Simulation summary

Task: estimate the PBEsol on rescaled r2SCAN geometries result for an added fluorine atom in amorphous Ti47N33O20 (in one cell, at the most stable site, with nearby atoms Ti 2.07, Ti 2.15, Ti 2.17 Å away, without zero-point energy) (remark: not checked against measurements; the glass itself settled at a site, which makes this unsure; a most stable site has a host atom moved to another place, and a lower one may have been missed; a learned potential made the glass).
Answer: solution energy per atom at the energetically most favourable site, relative to F2(g) -4.79 eV

Task: estimate the DFT-r2SCAN result for the N-Ti pair (N_O–Ti_Ga) in beta-gallium sesquioxide (charge 0, at a 3-fold site of O and a 6-fold site of Ga, Cs symmetry, atom: the defect's N, with 1 Ti and 2 Ga as neighbours).
Answer: largest principal self-force constant with all other atoms frozen 37.2 eV/Å², self-force constant along the middle principal axis with the rest of the lattice frozen 26.6 eV/Å² and on-site force constant along the softest direction (all other atoms fixed) 6.26 eV/Å²

Q: What does r2SCAN on HSE06 geometries give for a Mn dopant on a Si site in sinoite (disilicon dinitride oxide) (charge 0, spin 3/2, about C1 symmetry)?
A: The total manganese spin population is 2.69 electrons, the total nitrogen spin population is 0.12 electrons, the total oxygen spin population is 0.11 electrons and the total silicon spin population is 0.08 electrons.

Task: estimate the PBEsol ΔSCF on r2SCAN+rVV10 geometries result for an O atom (in C4H13HfO4; bonded to H, C and Hf) of reacted Hf(OMe)4 (turned into C4H13HfO4 (with H from the slab, on O)) on amorphous SiO2 with 2.1 OSiMe3 and 2.1 OH per nm² (coverage 0.69 per nm²) (remark: its lab check passed, but had no case like this; one small patch, and a learned potential made the glass; the surface is metastable, as it has a lower form; other products may be lower).
Answer: binding energy Eb of the oxygen 1s level with respect to the vacuum level of the surface without adsorbates (calibrated to one measured line) 538.41 eV and binding energy offset of the oxygen 1s photoemission peak from the substrate's own peak 0.86 eV